Relaxed structures from a DFT study of Al(CH3)2Cl adsorbed on Al/Ir-terminated IrAl(110) precovered with 2.9 CH2CHCH2 per nm²

They can include metastable forms and reference structures, such as a clean host or a free molecule. Learned potentials proposed many of the starting structures, and made any amorphous part.

A slab (Al33C11ClH21Ir32), relaxed in rev-vdW-DF2 with the first 32 atoms held:
98
Lattice="10.4141 0 0 -3.4714 9.8185 0 0 0 25" pbc="T T F"
Ir 0.868 1.227 6
Al 3.471 1.227 6
Ir 6.075 1.227 6
Al 8.678 1.227 6
Al 0 3.682 6
Ir 2.603 3.682 6
Al 5.207 3.682 6
Ir 7.81 3.682 6
Ir -0.868 6.136 6
Al 1.736 6.136 6
Ir 4.339 6.136 6
Al 6.943 6.136 6
Al -1.736 8.591 6
Ir 0.868 8.591 6
Al 3.471 8.591 6
Ir 6.075 8.591 6
Al 0 0 8.126
Ir 2.603 0 8.126
Al 5.207 0 8.126
Ir 7.81 0 8.126
Ir -0.868 2.455 8.126
Al 1.736 2.455 8.126
Ir 4.339 2.455 8.126
Al 6.943 2.455 8.126
Al -1.736 4.909 8.126
Ir 0.868 4.909 8.126
Al 3.471 4.909 8.126
Ir 6.075 4.909 8.126
Ir -2.603 7.364 8.126
Al 0 7.364 8.126
Ir 2.603 7.364 8.126
Al 5.207 7.364 8.126
Ir 0.89 1.223 10.213
Ir 7.791 3.699 10.204
Ir -0.874 6.125 10.247
Ir 4.317 6.148 10.202
Ir 0.877 8.582 10.196
Ir 6.086 8.601 10.248
Al 3.468 1.242 10.296
Ir 6.071 1.226 10.254
Al 8.67 1.227 10.265
Al 0.004 3.689 10.286
Ir 2.588 3.683 10.266
Al 5.197 3.686 10.273
Al 1.719 6.121 10.3
Al 6.937 6.144 10.288
Al -1.735 8.588 10.271
Al 3.479 8.602 10.273
Al 5.139 0.036 12.344
Ir -0.858 2.493 12.31
Al 5.23 7.312 12.339
Al 0.054 7.358 12.321
Al 10.382 0.086 12.391
Al 7.016 2.476 12.41
Ir 6.043 4.863 12.367
Al 8.603 4.913 12.414
Al 3.403 4.966 12.357
Ir 2.647 7.417 12.376
Ir -0.895 9.774 12.358
Al 1.734 2.392 12.51
Ir 4.356 2.525 12.456
Ir -2.617 7.408 12.467
Ir 4.295 9.802 12.461
Ir 0.827 4.917 12.561
C 5.342 4.754 14.431
C -0.871 9.138 14.433
C 4.393 3.599 14.47
C 2.802 7.953 14.471
C -2.186 8.486 14.522
C 3.454 9.292 14.501
C 4.903 2.268 14.557
Al -0.298 3.267 14.55
C -2.366 7.081 14.635
C 4.874 9.409 14.552
C 0.963 5.343 14.726
H -0.066 8.446 14.734
H 5.972 2.189 14.797
H 4.868 5.673 14.806
H 5.429 8.485 14.759
H -3.004 9.149 14.825
H 6.334 0.292 14.919
H 3.383 3.76 14.865
H 0.624 6.373 14.883
H -1.496 6.485 14.922
H 2.656 0.232 15.036
H 8.783 0.476 15.019
H 4.283 1.513 15.046
H 6.234 4.551 15.038
H 2.016 5.294 15.026
H 3.417 7.201 14.991
H 1.823 7.982 14.964
H 7.109 6.709 15.051
Cl 1.344 2.205 15.623
H 0.437 4.814 15.551
H 8.117 4.459 15.768
H 8.075 2.705 16.005
C 8.75 3.578 15.953
H -1.208 3.695 16.95

A slab (Al33C11ClH21Ir32), relaxed in rev-vdW-DF2 with the first 32 atoms held:
98
Lattice="10.4141 0 0 -3.4714 9.8185 0 0 0 25" pbc="T T F"
Ir 0.868 1.227 6
Al 3.471 1.227 6
Ir 6.075 1.227 6
Al 8.678 1.227 6
Al 0 3.682 6
Ir 2.603 3.682 6
Al 5.207 3.682 6
Ir 7.81 3.682 6
Ir -0.868 6.136 6
Al 1.736 6.136 6
Ir 4.339 6.136 6
Al 6.943 6.136 6
Al -1.736 8.591 6
Ir 0.868 8.591 6
Al 3.471 8.591 6
Ir 6.075 8.591 6
Al 0 0 8.126
Ir 2.603 0 8.126
Al 5.207 0 8.126
Ir 7.81 0 8.126
Ir -0.868 2.455 8.126
Al 1.736 2.455 8.126
Ir 4.339 2.455 8.126
Al 6.943 2.455 8.126
Al -1.736 4.909 8.126
Ir 0.868 4.909 8.126
Al 3.471 4.909 8.126
Ir 6.075 4.909 8.126
Ir -2.603 7.364 8.126
Al 0 7.364 8.126
Ir 2.603 7.364 8.126
Al 5.207 7.364 8.126
Ir 0.89 1.214 10.233
Ir 6.086 1.219 10.228
Ir 2.579 3.683 10.242
Ir 7.783 3.697 10.225
Ir -0.861 6.122 10.229
Ir 4.339 6.137 10.222
Ir 0.867 8.596 10.217
Ir 6.075 8.602 10.231
Al 3.454 1.224 10.293
Al 8.679 1.231 10.268
Al 0.007 3.691 10.29
Al 5.195 3.686 10.274
Al 1.729 6.127 10.299
Al 6.935 6.124 10.289
Al -1.732 8.591 10.275
Al 3.485 8.605 10.27
Al 5.162 0.056 12.346
Ir -0.839 2.515 12.333
Al 0.052 7.337 12.33
Al 5.256 7.335 12.345
Al 10.386 0.075 12.384
Ir 4.333 2.493 12.372
Al 7.012 2.452 12.378
Al 3.408 4.944 12.359
Al 8.631 4.934 12.408
Ir -2.588 7.383 12.373
Ir 2.666 7.447 12.377
Ir 7.802 0.005 12.463
Al 1.759 2.428 12.511
Ir 6.018 4.858 12.463
Ir -0.896 9.763 12.457
Ir 0.867 4.934 12.556
C 4.737 2.767 14.482
C 5.82 3.777 14.498
C -2.303 7.714 14.49
C 2.918 7.988 14.471
C -1.827 9.108 14.515
C 3.47 9.371 14.496
Al -0.246 3.416 14.552
C 5.537 5.171 14.581
C -0.449 9.452 14.59
C 4.876 9.595 14.59
C 1.043 5.43 14.705
H 0.933 0.06 14.836
H 6.808 3.443 14.831
H 4.504 5.442 14.836
H 2.084 5.736 14.828
H 0.243 8.642 14.844
H 6.277 0.344 14.862
H -1.57 7.017 14.923
H 5.501 8.734 14.853
H 3.276 0.595 15.037
H 8.706 0.72 15.004
H 5.045 1.836 14.975
H 3.819 3.129 14.968
H 6.28 5.823 15.043
H 0.401 6.278 14.982
H 3.625 7.293 14.952
H 7.161 7.599 15.028
H 1.967 7.921 15.01
H 0.933 4.709 15.537
Cl 1.305 2.287 15.71
H 8.254 4.835 15.706
C 8.914 3.995 15.979
H 8.271 3.162 16.31
H -0.921 4.309 16.863

A slab (Al33C11ClH21Ir32), relaxed in rev-vdW-DF2 with the first 32 atoms held:
98
Lattice="10.4141 0 0 -3.4714 9.8185 0 0 0 25" pbc="T T F"
Ir 0.868 1.227 6
Al 3.471 1.227 6
Ir 6.075 1.227 6
Al 8.678 1.227 6
Al 0 3.682 6
Ir 2.603 3.682 6
Al 5.207 3.682 6
Ir 7.81 3.682 6
Ir -0.868 6.136 6
Al 1.736 6.136 6
Ir 4.339 6.136 6
Al 6.943 6.136 6
Al -1.736 8.591 6
Ir 0.868 8.591 6
Al 3.471 8.591 6
Ir 6.075 8.591 6
Al 0 0 8.126
Ir 2.603 0 8.126
Al 5.207 0 8.126
Ir 7.81 0 8.126
Ir -0.868 2.455 8.126
Al 1.736 2.455 8.126
Ir 4.339 2.455 8.126
Al 6.943 2.455 8.126
Al -1.736 4.909 8.126
Ir 0.868 4.909 8.126
Al 3.471 4.909 8.126
Ir 6.075 4.909 8.126
Ir -2.603 7.364 8.126
Al 0 7.364 8.126
Ir 2.603 7.364 8.126
Al 5.207 7.364 8.126
Ir 0.893 1.204 10.239
Ir 6.095 1.222 10.231
Ir 2.606 3.667 10.226
Ir 7.796 3.683 10.229
Ir -0.877 6.131 10.218
Ir 4.36 6.129 10.215
Ir 0.872 8.597 10.212
Ir 6.067 8.599 10.232
Al 3.466 1.216 10.302
Al 8.694 1.226 10.3
Al 0.01 3.68 10.286
Al 5.211 3.676 10.28
Al 1.737 6.122 10.266
Al 6.95 6.119 10.288
Al -1.727 8.585 10.277
Al 3.487 8.6 10.272
Al 5.182 0.014 12.348
Al 0.079 7.313 12.34
Al 5.298 7.324 12.345
Ir 2.648 7.394 12.344
Al -0.018 0.056 12.389
Al 7.05 2.422 12.393
Ir -0.798 2.508 12.392
Ir 4.392 2.462 12.387
Ir 0.964 4.867 12.353
Al 3.467 4.925 12.36
Al 8.67 4.89 12.424
Ir -2.526 7.348 12.369
Al 1.789 2.41 12.489
Ir 6.059 4.862 12.462
Ir -0.883 9.74 12.465
Ir 4.35 9.76 12.484
C 4.663 2.874 14.497
C 5.856 3.744 14.496
C 2.963 7.696 14.466
C -2.462 7.856 14.473
C 4.118 8.624 14.503
C -1.827 9.197 14.497
C 7.423 0.216 14.629
C 5.767 5.159 14.621
C -0.41 9.34 14.573
H 1.033 0.215 14.849
Al -0.351 3.09 14.849
H 6.811 3.277 14.764
Cl 0.411 5.382 14.761
H 5.081 8.202 14.821
H 0.153 8.428 14.804
H 6.425 0.573 14.91
H 3.793 3.386 14.931
H 4.8 5.564 14.942
H 2.083 8.148 14.944
H 3.466 0.417 15.05
H 4.835 1.939 15.048
H 6.626 5.695 15.025
H 3.162 6.738 14.963
H -1.838 7.1 14.974
H 6.965 7.878 14.952
H 8.23 0.8 15.072
H 2.141 2.076 15.236
C 1.262 2.397 15.815
H 8.086 4.284 16.151
C 8.696 3.376 16.282
H 0.989 1.563 16.486
H 8.01 2.542 16.504
H 1.594 3.223 16.468
H -1.117 3.536 17.196

A slab (Al33C11ClH21Ir32), relaxed in rev-vdW-DF2 with the first 32 atoms held:
98
Lattice="10.4141 0 0 -3.4714 9.8185 0 0 0 25" pbc="T T F"
Ir 0.868 1.227 6
Al 3.471 1.227 6
Ir 6.075 1.227 6
Al 8.678 1.227 6
Al 0 3.682 6
Ir 2.603 3.682 6
Al 5.207 3.682 6
Ir 7.81 3.682 6
Ir -0.868 6.136 6
Al 1.736 6.136 6
Ir 4.339 6.136 6
Al 6.943 6.136 6
Al -1.736 8.591 6
Ir 0.868 8.591 6
Al 3.471 8.591 6
Ir 6.075 8.591 6
Al 0 0 8.126
Ir 2.603 0 8.126
Al 5.207 0 8.126
Ir 7.81 0 8.126
Ir -0.868 2.455 8.126
Al 1.736 2.455 8.126
Ir 4.339 2.455 8.126
Al 6.943 2.455 8.126
Al -1.736 4.909 8.126
Ir 0.868 4.909 8.126
Al 3.471 4.909 8.126
Ir 6.075 4.909 8.126
Ir -2.603 7.364 8.126
Al 0 7.364 8.126
Ir 2.603 7.364 8.126
Al 5.207 7.364 8.126
Ir 0.89 1.208 10.237
Ir 6.093 1.214 10.231
Ir 2.603 3.67 10.228
Ir 7.79 3.686 10.227
Ir -0.881 6.135 10.217
Ir 4.354 6.133 10.215
Ir 0.868 8.601 10.214
Ir 6.073 8.604 10.234
Al 3.46 1.221 10.299
Al 8.686 1.232 10.297
Al 0.006 3.684 10.283
Al 5.204 3.679 10.278
Al 1.735 6.125 10.269
Al 6.943 6.122 10.29
Al -1.73 8.591 10.277
Al 3.487 8.598 10.273
Al 5.173 0.041 12.349
Al 0.067 7.326 12.326
Al 5.272 7.326 12.345
Al 10.385 0.065 12.385
Al 7.035 2.436 12.388
Ir -0.815 2.519 12.385
Ir 4.355 2.486 12.385
Ir 0.934 4.882 12.353
Al 3.444 4.938 12.381
Al 8.652 4.904 12.422
Ir -2.552 7.368 12.371
Ir 2.656 7.399 12.353
Al 1.766 2.42 12.496
Ir 6.04 4.861 12.457
Ir -0.886 9.756 12.469
Ir 4.322 9.787 12.486
C 4.785 2.782 14.488
C 5.902 3.755 14.476
C -2.383 7.8 14.485
C 2.851 7.828 14.469
C -1.823 9.17 14.51
C 3.345 9.228 14.506
C 5.673 5.156 14.601
C -0.419 9.401 14.588
C 4.733 9.529 14.631
H 0.986 0.157 14.843
H 6.103 0.178 14.832
Al -0.364 3.049 14.847
H 6.89 3.381 14.762
Cl 0.37 5.343 14.772
H 0.199 8.529 14.83
H 4.663 5.46 14.904
H -1.701 7.069 14.943
H 3.584 7.148 14.927
H 5.391 8.7 14.91
H 5.07 1.849 14.993
H 3.898 3.195 14.987
H 6.465 5.772 15.028
H 1.899 7.694 14.993
H 7.06 7.753 14.992
H 3.399 0.507 15.053
H 8.492 0.666 15.072
H 2.159 2.124 15.189
C 1.277 2.391 15.79
C 8.671 3.228 16.288
H 8.113 4.178 16.254
H 1.05 1.53 16.442
H 7.933 2.415 16.391
H 1.583 3.215 16.458
H 9.253 3.241 17.227

A slab (Al33C11ClH21Ir32), relaxed in rev-vdW-DF2 with the first 32 atoms held:
98
Lattice="10.4141 0 0 -3.4714 9.8185 0 0 0 25" pbc="T T F"
Ir 0.868 1.227 6
Al 3.471 1.227 6
Ir 6.075 1.227 6
Al 8.678 1.227 6
Al 0 3.682 6
Ir 2.603 3.682 6
Al 5.207 3.682 6
Ir 7.81 3.682 6
Ir -0.868 6.136 6
Al 1.736 6.136 6
Ir 4.339 6.136 6
Al 6.943 6.136 6
Al -1.736 8.591 6
Ir 0.868 8.591 6
Al 3.471 8.591 6
Ir 6.075 8.591 6
Al 0 0 8.126
Ir 2.603 0 8.126
Al 5.207 0 8.126
Ir 7.81 0 8.126
Ir -0.868 2.455 8.126
Al 1.736 2.455 8.126
Ir 4.339 2.455 8.126
Al 6.943 2.455 8.126
Al -1.736 4.909 8.126
Ir 0.868 4.909 8.126
Al 3.471 4.909 8.126
Ir 6.075 4.909 8.126
Ir -2.603 7.364 8.126
Al 0 7.364 8.126
Ir 2.603 7.364 8.126
Al 5.207 7.364 8.126
Ir 0.882 1.223 10.207
Ir 6.069 1.232 10.226
Ir 2.642 3.652 10.222
Ir 7.802 3.697 10.209
Ir 4.328 6.137 10.223
Ir -0.909 6.161 10.222
Ir 0.877 8.588 10.219
Ir 6.077 8.588 10.222
Al 3.474 1.24 10.298
Al 8.682 1.239 10.292
Al -0.011 3.69 10.259
Al 5.221 3.677 10.286
Al 1.72 6.127 10.265
Al 6.965 6.135 10.316
Al -1.746 8.592 10.284
Al 3.465 8.58 10.276
Al 5.145 0.031 12.342
Ir 0.839 4.888 12.255
Al 10.348 0.084 12.384
Al 7.045 2.44 12.382
Ir -0.835 2.509 12.363
Al 3.412 4.92 12.362
Ir 6.079 4.874 12.383
Al 0.017 7.307 12.352
Al 5.255 7.327 12.351
Ir 4.282 9.732 12.38
Ir -0.898 9.801 12.374
Al 1.728 2.43 12.478
Ir 4.375 2.506 12.472
Ir -2.575 7.415 12.472
Ir 2.594 7.356 12.452
Al 8.667 4.894 12.857
C 4.582 3.586 14.518
C 5.673 4.582 14.494
C -1.657 8.044 14.523
C 2.688 8.398 14.467
C 3.877 9.286 14.467
C -1.134 9.424 14.489
C 4.853 2.188 14.591
C 2.788 6.983 14.618
C 7.364 7.764 14.596
H 1.733 8.866 14.747
H 5.885 1.904 14.829
H 6.711 8.617 14.823
H 1.632 0.319 14.939
Al -0.511 2.727 14.891
H 3.598 3.919 14.864
H -0.97 7.259 14.858
H 4.736 8.778 14.929
H 7.175 0.399 15.008
H 6.578 4.206 14.987
H 5.38 5.522 14.979
H 1.925 6.429 14.994
H 3.75 6.585 14.954
H -0.172 9.503 15.013
H 4.105 1.545 15.056
H 7.053 6.828 15.062
H 2.127 2.396 15.204
H 1.615 4.096 15.348
Cl -1.413 4.897 15.274
C 1.333 3.057 15.591
H 7.775 1.897 16.247
C 8.869 1.78 16.295
H 9.09 0.705 16.394
H 1.344 2.953 16.691
H 9.192 2.26 17.237

A slab (Al33C11ClH21Ir32), relaxed in rev-vdW-DF2 with the first 32 atoms held:
98
Lattice="10.4141 0 0 -3.4714 9.8185 0 0 0 25" pbc="T T F"
Ir 0.868 1.227 6
Al 3.471 1.227 6
Ir 6.075 1.227 6
Al 8.678 1.227 6
Al 0 3.682 6
Ir 2.603 3.682 6
Al 5.207 3.682 6
Ir 7.81 3.682 6
Ir -0.868 6.136 6
Al 1.736 6.136 6
Ir 4.339 6.136 6
Al 6.943 6.136 6
Al -1.736 8.591 6
Ir 0.868 8.591 6
Al 3.471 8.591 6
Ir 6.075 8.591 6
Al 0 0 8.126
Ir 2.603 0 8.126
Al 5.207 0 8.126
Ir 7.81 0 8.126
Ir -0.868 2.455 8.126
Al 1.736 2.455 8.126
Ir 4.339 2.455 8.126
Al 6.943 2.455 8.126
Al -1.736 4.909 8.126
Ir 0.868 4.909 8.126
Al 3.471 4.909 8.126
Ir 6.075 4.909 8.126
Ir -2.603 7.364 8.126
Al 0 7.364 8.126
Ir 2.603 7.364 8.126
Al 5.207 7.364 8.126
Ir 0.858 1.232 10.225
Ir 6.063 1.227 10.224
Ir 2.65 3.658 10.226
Ir 7.822 3.681 10.222
Al 1.738 6.138 10.242
Ir 4.365 6.109 10.206
Ir -0.9 6.17 10.226
Ir 0.834 8.606 10.208
Ir 6.081 8.578 10.227
Al 3.475 1.23 10.291
Al 8.682 1.234 10.281
Al 0.016 3.694 10.287
Al 5.21 3.673 10.313
Al 6.947 6.139 10.291
Al -1.743 8.586 10.313
Al 3.456 8.567 10.28
Ir 0.908 4.954 12.269
Ir 2.58 7.309 12.28
Ir 2.629 0.053 12.401
Ir 7.844 0.053 12.375
Al 1.699 2.51 12.378
Al 6.898 2.491 12.354
Al -1.659 4.88 12.373
Ir 6.144 4.934 12.398
Al 5.126 7.394 12.371
Al 1.804 9.74 12.377
Al -3.399 9.786 12.366
Ir 4.328 2.405 12.495
Ir 9.545 2.41 12.473
Al 3.488 4.912 12.487
Ir 7.773 7.327 12.493
Al 0.01 7.369 12.491
C 3.055 0.351 14.51
C 8.203 0.461 14.472
C 4.17 1.335 14.522
C 9.35 1.417 14.507
C 6.164 5.516 14.493
C 6.815 6.855 14.518
C 3.953 2.74 14.637
C 9.144 2.826 14.601
C -2.185 7.012 14.62
H 5.149 0.946 14.834
H 7.284 0.908 14.893
H -0.112 1.011 14.874
H 2.945 3.078 14.91
H 8.133 3.17 14.851
H 5.156 5.559 14.929
H -1.588 6.125 14.87
H 6.203 7.69 14.88
H 4.964 9.31 14.939
H 2.165 0.749 15.022
H -0.477 3.447 15.022
H -0.12 9.226 14.988
H 4.747 3.355 15.061
H 6.759 4.776 15.052
H -1.805 7.928 15.074
H 2.826 8.045 15.5
C 2.797 8.315 16.572
H 1.767 8.637 16.796
H 6.231 2.098 17.045
Al 4.098 9.706 17.028
H 2.984 7.388 17.137
H 7.954 2.417 17.386
Cl 6.095 9.052 17.52
C 7.125 1.717 17.565
H 6.903 1.752 18.645

A slab (Al32C9H15Ir32), relaxed in rev-vdW-DF2 with the first 32 atoms held:
88
Lattice="10.4141 0 0 -3.4714 9.8185 0 0 0 25" pbc="T T F"
Ir 0.868 1.227 6
Al 3.471 1.227 6
Ir 6.075 1.227 6
Al 8.678 1.227 6
Al 0 3.682 6
Ir 2.603 3.682 6
Al 5.207 3.682 6
Ir 7.81 3.682 6
Ir -0.868 6.136 6
Al 1.736 6.136 6
Ir 4.339 6.136 6
Al 6.943 6.136 6
Al -1.736 8.591 6
Ir 0.868 8.591 6
Al 3.471 8.591 6
Ir 6.075 8.591 6
Al 0 0 8.126
Ir 2.603 0 8.126
Al 5.207 0 8.126
Ir 7.81 0 8.126
Ir -0.868 2.455 8.126
Al 1.736 2.455 8.126
Ir 4.339 2.455 8.126
Al 6.943 2.455 8.126
Al -1.736 4.909 8.126
Ir 0.868 4.909 8.126
Al 3.471 4.909 8.126
Ir 6.075 4.909 8.126
Ir -2.603 7.364 8.126
Al 0 7.364 8.126
Ir 2.603 7.364 8.126
Al 5.207 7.364 8.126
Ir 0.904 1.21 10.21
Ir 6.076 1.222 10.249
Al -0.006 3.677 10.242
Ir 2.642 3.652 10.226
Ir 7.778 3.713 10.207
Ir 4.33 6.144 10.202
Ir -0.917 6.158 10.224
Ir 0.866 8.588 10.204
Ir 6.083 8.602 10.249
Al 3.477 1.239 10.31
Al 8.681 1.247 10.296
Al 5.208 3.683 10.287
Al 1.714 6.112 10.275
Al 6.939 6.149 10.308
Al -1.736 8.588 10.292
Al 3.474 8.595 10.285
Al 5.133 0.023 12.349
Ir -0.841 2.501 12.282
Ir 0.807 4.858 12.274
Al 5.232 7.309 12.349
Al 10.364 0.086 12.383
Al 7.029 2.467 12.396
Al 3.37 4.945 12.363
Ir 6.059 4.87 12.39
Al 0.06 7.31 12.356
Ir 2.633 7.374 12.371
Ir -0.885 9.782 12.395
Al 1.721 2.443 12.499
Ir 4.369 2.524 12.483
Al 8.656 4.907 12.509
Ir -2.599 7.426 12.499
Ir 4.28 9.789 12.476
C 4.425 3.632 14.494
C 5.447 4.721 14.47
C 2.765 7.81 14.486
C -2.292 8.479 14.541
C 3.275 9.203 14.496
C -1.115 9.378 14.51
C 4.834 2.268 14.6
C -2.196 7.06 14.635
C 4.664 9.504 14.62
H 6.031 0.152 14.804
H 3.415 3.892 14.838
H 5.889 2.113 14.865
H 5.047 5.658 14.883
H -1.217 6.631 14.88
H 5.304 8.659 14.902
H -0.226 8.892 14.942
H 7.187 8.949 14.864
H 2.164 0.502 15.04
H 6.343 4.438 15.043
H 3.466 7.118 14.976
H 1.787 7.719 14.975
H 8.437 0.637 15.065
H 4.153 1.552 15.066
H 7.381 6.51 15.069
